crystal	symmetry	system	theory	remark	result	experimental value
tetragonal Nb4TiN5	I4/mmm	(110) facet, film 8.8 angstroms in thickness	DFT (PBE)	-	N(E) within ~0.2 eV of E_F 0.479 states/eV per atom	-
WMoC	Pnc2	F substituting for C (next to 4 Mo and 2 W), 25% F	DFT (PBEsol)	-	N(E) within ~0.4 eV of E_F 0.631 states/eV per atom	-
monoclinic SnBiSbTe4	C2/m	2D form, 1L	rVV10	doubtful	electron affinity (EA) 4.48 eV	-
YSc4N5	Immm	Ti substituting for Sc (site 1 of 2), 12.5% Ti	revTPSS	-	calculated E_LUMO − E_HOMO 0.000 eV	-
orthorhombic AgPbSn	Fmmm	-	DFT (PBEsol)	-	N(E) within ~0.2 eV of E_F 0.390 states/eV per atom	-
orthorhombic ZnSnN2 (zinc tin nitride)	Pca21	(100) facet, film 14.8 angstroms in thickness	HSE06 hybrid DFT	-	electron affinity (EA) 4.83 eV	-
LiMgPt4	P-6	neutral Pt-on-Mg antisite, 36-atom cell, from the pure elements	DFT (PBEsol)	-	formation enthalpy 1.79 eV	-
tetragonal LuBiV2O8	I-4	-	PET-OMat-S (machine-learned potential)	-	aggregate shear-wave velocity V_S 2.756 km/s; Debye temperature from elastic constants 398.1 K	-
monoclinic HfTaTe4	P2/m	iodine-on-tellurium substitution (next to 1 Hf and 2 Ta), 25% I substitution	rev-vdW-DF2	-	N(E) within ~0.4 eV of E_F 0.625 states/eV per atom	-
D023 hafnium trialuminide	I4/mmm	-	MACE-MPA-0 (machine-learned potential)	-	volume 16.9 Å³ per atom	-
bcc columbium	-	(001) facet, film 19.6 angstroms in thickness	DFT-LDA	-	WF 3.92 eV	work function = 4.02 eV (bcc, single crystal, (001) face)
hexagonal MoP (molybdenum monophosphide)	P-6m2	(11-20) facet, film 9.6 angstroms in thickness	DFT (PBE)	doubtful: it includes the strain energy of another functional's geometry	specific surface energy 2.46 J/m²	-
tetragonal ordered Mg0.5Zn0.5Te	P-4m2	indium-on-zinc substitution, site fraction 1/8	DFT (PBEsol)	-	unit-cell parameter a 4.449 angstrom; cell length c 6.336 angstrom; mean distance between the dopant and its 4 nearest neighbours 2.928 angstrom; relative change in volume per atom 2.442 %	-
monoclinic PbCd5Se2S3Te	Cm	-	DFT (PBE)	doubtful	hole conductivity effective mass (directional harmonic mean) 0.727 m_e	-
tetragonal ordered InSb0.5As0.5	P-4m2	zinc-on-indium substitution, 12.5% Zn substitution	r2SCAN meta-GGA	-	unit-cell parameter a 4.424 angstrom; cell length c 6.286 angstrom; mean distance between the dopant and its 4 nearest neighbours 2.580 angstrom; relative change in volume per atom -3.300 %	-
orthorhombic ordered AlP0.25As0.75	Amm2	-	DFT (PBEsol)	doubtful	ε(0) 11.3	-
rhombohedral BeGeAs2	R3m	(11-20) facet, film 7.6 angstroms in thickness	PBE+rVV10L	-	calculated band gap 0.22 eV	-
Sn2SiGeC4	P-4m2	neutral Ge-on-Si antisite, 32-atom cell, from the pure elements	rVV10	doubtful: it includes the strain energy of another functional's geometry	formation enthalpy 1.23 eV	-
rhombohedral ordered PbS0.5Se0.5	R3m	(11-20) facet, film 8.4 angstroms in thickness	DFT-LDA	-	electron affinity (EA) 3.80 eV	-
Mg6CdZnO8	P2/m	neutral H interstitial, 32-atom cell	DFT (PBEsol)	doubtful	total magnetic moment per cell 0.124 μ_B; largest on-site spin moment 0.024 μ_B	-
hexagonal ordered W0.25Mo0.75S2	P-6m2	bismuth-on-sulfur substitution (site 1 of 4), site fraction 1/24	DFT (PBE)	doubtful: it includes the strain energy of another functional's geometry	energy of substitution 2.77 eV	-
orthorhombic FePI	Pmn21	selenium-on-phosphorus substitution, site fraction 1/8	optB86b-vdW	doubtful: the moment doesn't fit the electron count, so bands are partly filled on this k-mesh	calculated E_LUMO − E_HOMO 0.000 eV	-
Sc2Ga2SiO8	C2/m	neutral Ga-on-Sc antisite, 39-atom cell	DFT (PBEsol)	-	calculated maximum gap around the Fermi energy 3.243 eV; calculated E_LUMO − E_HOMO 3.243 eV	-
monoclinic ordered Sn0.2Si0.4Ge0.4	Cm	-	DFT-LDA	-	calculated band gap 0.28 eV	-